Calculated properties

## TiTaSnC in P-6m2
r2SCAN results
absorption of a small sphere in water (400 to 700 nm): 14 μm²/μm³
absorption of a small sphere in water (700 to 1350 nm): 6.4 μm²/μm³

## SrCu3Pd4O12 in Im-3
r2SCAN+U results
absorption of a small sphere in water (400 to 700 nm): 13 μm²/μm³
absorption of a small sphere in water (700 to 1350 nm): 4.0 μm²/μm³